First-principles data

1. hexagonal Al₃Y (P6₃/mmc, No. 194), anti-site disordering, S_LRO = 0.00, versus 1 for the ordered crystal and 0 for random site occupancy: GGA-PBEsol (remark: the lattice partly rebuilt itself on relaxing; a cell changed shape, which a film might not allow) typical distance from Y to the nearest Y 3.49 Å, typical distance from Y to the nearest Al 2.96 Å, typical distance from Al to the nearest Al 2.65 Å